First-principles data

crystal & case & method & remark & isotropic ¹⁷⁷Hf hyperfine coupling a [MHz] & axial ¹⁷⁷Hf hyperfine coupling b (A∥ = a + 2b) [MHz] \\
\hline
baddeleyite-type HfO$_{2}$ & Al-for-Hf substitution next to a Sc-for-Hf substitution, charge -1, spin 1/2, about C1 symmetry, nucleus: Hf with 7 O at 2.04 to 2.25 Å, 6.7 Å from the atom with the most spin & r2SCAN on HSE06 geometries & this charge is never the stable one; the isotropic part lacks core polarization & 1.76 & 0.22 \\